Simulation summary

* antiperovskite Sc3InN: DFT (r2SCAN) density of states within about 0.4 eV of the Fermi level 0.442 states/eV per atom, shear modulus (Hill average) 89.50 GPa, Young's modulus (Hill average) 212.5 GPa, elastic constant C11 227.6 GPa, elastic constant C12 56.06 GPa, elastic constant C44 92.10 GPa
* ZrMoN2 (P-6m2), O on the N site (O_N), 1/18 substitution: DFT-PBE density of states within about 0.4 eV of the Fermi level 0.522 states/eV per atom
* RbAg4In6 (P-6m2), Hg on the Ag site (Hg_Ag) (9-fold site), doped with 25% mercury: WC density of states within about 0.4 eV of the Fermi level 0.355 states/eV per atom
* L12-ordered Fe3Pt, Mn on the Fe site (Mn_Fe), doped with 16.7% manganese: DFT-PBE density of states within about 0.4 eV of the Fermi level 1.190 states/eV per atom, spin polarisation near the Fermi level -24.84 %, net spin moment of the cell 16.68 μB, largest spin moment on one atom 2.922 μB
* MoSi3C4 (P3m1): GFN1-xTB (tight binding) density of states within about 0.4 eV of the Fermi level 0.377 states/eV per atom
* VMoCo2Ni2 (C2): PBE+D2 density of states within about 0.4 eV of the Fermi level 1.172 states/eV per atom
* TaNb5N6 (R32), Bi substituting for Nb (site 1 of 3), 5% Bi: SCAN density of states within about 0.4 eV of the Fermi level 0.105 states/eV per atom
* TiWMoReS8 (Pmm2): revPBE density of states within about 0.4 eV of the Fermi level 0.181 states/eV per atom
* TiO (P-62m): GFN1-xTB (tight binding) density of states within about 0.4 eV of the Fermi level 1.155 states/eV per atom
* TiMoSi (Ima2), Al on the Si site (Al_Si), 1/8 substitution: r2SCAN+D3(BJ)-ATM density of states within about 0.4 eV of the Fermi level 0.710 states/eV per atom
* FeCo3B2 (Fmm2), Mn on the Fe site (Mn_Fe), 1/6 substitution: DFT-PBE density of states within about 0.4 eV of the Fermi level 0.900 states/eV per atom, spin polarisation near the Fermi level -42.79 %, net spin moment of the cell 32.54 μB, largest spin moment on one atom 2.272 μB
* CoNi3Si4 (Pmn21), Ag on the Ni site (Ag_Ni) (next to 4 Ni and 6 Si), doped with 16.7% silver: DFT (LDA) density of states within about 0.4 eV of the Fermi level 0.282 states/eV per atom